4H-SiC, boron replacing carbon complexed with boron replacing carbon, 4H polytype, charge -1, spin 1/2, on the quasi-cubic site of C and the quasi-cubic site of C, about Cs symmetry, nucleus: Si with 3 C at 1.88 to 1.91 Å and 1 B at 1.96 Å, 1.96 Å from the atom with the most spin, mean of 2 alike by HSE (remark: the isotropic part lacks core polarization) => ²⁹Si A-tensor principal component of least magnitude -43.5 MHz, middle principal silicon-29 HFC value by magnitude -45.7 MHz, largest-magnitude principal component of A(²⁹Si) -81.0 MHz
low quartz (SiO₂), phosphorus replacing silicon complexed with nitrogen replacing oxygen, charge -1, spin 1/2, about C1 symmetry, nucleus: Si with 4 O at 1.61 to 1.62 Å, 3.03 Å from the atom with the most spin by HSE (remark: this charge is never the stable one; the isotropic part lacks core polarization) => ²⁹Si A-tensor principal component of least magnitude -25.0 MHz, middle principal silicon-29 HFC value by magnitude -25.1 MHz, largest-magnitude principal component of A(²⁹Si) -28.7 MHz
diamond cubic Si [Fd-3m], interstitial tantalum, charge +2, spin 3/2, about Td symmetry, nucleus: Si with 4 Si at 2.34 to 2.44 Å and 1 Ta at 2.49 Å, 2.49 Å from the atom with the most spin, mean of 4 alike by HSE (remark: sensitive to the k-mesh; the isotropic part lacks core polarization) => ²⁹Si A-tensor principal component of least magnitude 10.5 MHz, middle principal silicon-29 HFC value by magnitude 10.5 MHz, largest-magnitude principal component of A(²⁹Si) 10.5 MHz
Si₂N₂O [Cmc2₁], missing oxygen atom complexed with a nitrogen-on-oxygen antisite defect, charge +2, spin 1/2, about Cs symmetry, nucleus: Si with 1 O at 1.62 Å and 3 N at 1.71 to 1.73 Å, 3.88 Å from the atom with the most spin, mean of 2 alike by HSE (remark: the isotropic part lacks core polarization) => ²⁹Si A-tensor principal component of least magnitude 0.76 MHz, middle principal silicon-29 HFC value by magnitude 1.64 MHz, largest-magnitude principal component of A(²⁹Si) 1.68 MHz
beta-Si3N4 [P63/m], interstitial Ti, charge +2, spin 1, about S6 symmetry, nucleus: Si with 4 N at 1.70 to 1.77 Å, 2.84 Å from the atom with the most spin, mean of 6 alike by HSE (remark: the isotropic part lacks core polarization) => ²⁹Si A-tensor principal component of least magnitude -0.33 MHz, middle principal silicon-29 HFC value by magnitude -0.48 MHz, largest-magnitude principal component of A(²⁹Si) -2.24 MHz
zinc-blende SiGe [F-43m], interstitial fluorine, an ordered alloy, charge 0, spin 1/2, about Cs symmetry, nucleus: Si with 4 Ge at 2.36 to 2.40 Å, 2.36 Å from the atom with the most spin, mean of 3 alike by HSE (remark: this charge is never the stable one; the isotropic part lacks core polarization) => ²⁹Si A-tensor principal component of least magnitude -76.3 MHz, middle principal silicon-29 HFC value by magnitude -77.0 MHz, largest-magnitude principal component of A(²⁹Si) -85.3 MHz
zircon-type HfSiO₄, nitrogen replacing oxygen, charge 0, spin 1/2, about Cs symmetry, nucleus: Si with 3 O at 1.62 Å and 1 N at 1.71 Å, 1.71 Å from the atom with the most spin by HSE (remark: the isotropic part lacks core polarization) => ²⁹Si A-tensor principal component of least magnitude 32.8 MHz, middle principal silicon-29 HFC value by magnitude 33.7 MHz, largest-magnitude principal component of A(²⁹Si) 36.4 MHz